First-principles data

formula  space group  case  functional  total magnetization of the cell [μB]  maximum local spin moment [μB]
trigonal Na2SO3 (sodium sulfite)  P-3  neutral Na vacancy defect (site 3 of 3), 36 atoms/cell  mBEEF  1  0.218